Simulation summary

interstitial H near the interface of amorphous HfO2 on amorphous In2O3, 3.2 Å into the amorphous In2O3 from interface 1, bonded to 1 O at charge +1, bonded to 1 In at charge -1 / TASK (remark: one site in one model; one charge is only metastable; not converged with the cell's size; the same calculation in HSE06 missed its lab check) / ε(+1/-1) − E$_{VBM}$, a-In$_{2}$O$_{3}$ 3.01 eV